First-principles data

| Compound | Space group | Method | Rigidity modulus [GPa] | Elastic modulus (E) [GPa] |
|---|---|---|---|---|
| Ca2Na4O | P-3m1 | r2SCAN meta-GGA | 7 | 18 |
| In8Au5Cs2 | P3m1 | r2SCAN meta-GGA | 14 | 36 |
| Ti6FeSbO16 | P2 | r²SCAN+U | 100 | 260 |
| WY2N4 | Pnma | r2SCAN meta-GGA | 68 | 176 |
| CaTa6O12 | Imm2 | r2SCAN meta-GGA | 113 | 283 |
| Re2NbTi | Fm-3m | r2SCAN meta-GGA | 118 | 308 |
| BeZn3S4 | P-43m | r2SCAN meta-GGA | 42 | 107 |
| InTi4C3 | P6_3/mmc | r2SCAN meta-GGA | 135 | 323 |
| In7GeO12 | R-3 | r2SCAN meta-GGA | 60 | 162 |
| Zn2AuInTe4 | I-4 | r2SCAN meta-GGA | 20 | 54 |
| Ho3AsSeS | P3m1 | r²SCAN+rVV10 | 56 | 141 |
| SrMo4O8 | P-1 | r2SCAN meta-GGA | 61 | 154 |
| BaHg | Pm-3m | r²SCAN+rVV10 | 16 | 41 |
| SnGa2ZnN4 | I-4 | r2SCAN meta-GGA | 90 | 229 |
| LuHfInN | P63mc | GGA-PBEsol | 86 | 210 |
| Re2SiO6 | P-31m | GGA-PBEsol | 205 | 508 |
| Mn3CaO4 | Pm-3m | r²SCAN+U | 77 | 197 |
| ThMg4As4 | R-3m | r²SCAN+rVV10 | 33 | 84 |
| WAg4O5 | I-4 | r²SCAN+U | 6 | 18 |
| AlTc3Sc2 | P6_3/mmc | r2SCAN meta-GGA | 55 | 150 |
| BeWO9P2 | P2/c | r2SCAN meta-GGA | 41 | 92 |
| Hf2TlCs3O6 | Ama2 | r2SCAN meta-GGA | 15 | 39 |
| beta-VO5P | Pnma | r²SCAN+U | 38 | 91 |
| NbTaTe6 | Amm2 | r²SCAN+rVV10 | 26 | 66 |
| Sc2Y2BaLi2Te6 | R-3m | r2SCAN meta-GGA | 22 | 58 |
| Ba4Sn3SbO12 | Im-3m | GGA-PBEsol | 89 | 222 |
| La2AsCl2 | R-3m | DFT-LDA | 16 | 41 |
| AlSiCN | Pmc2_1 | r2SCAN meta-GGA | 163 | 391 |
| PbSn2O6 | P42/mnm | r2SCAN meta-GGA | 81 | 211 |
| SiPF7 | P2_13 | r2SCAN meta-GGA | 3 | 8 |
| RuSnYO6 | Pna2_1 | r2SCAN meta-GGA | 88 | 226 |
| Ti4Mg3N7 | C2/m | r2SCAN meta-GGA | 182 | 432 |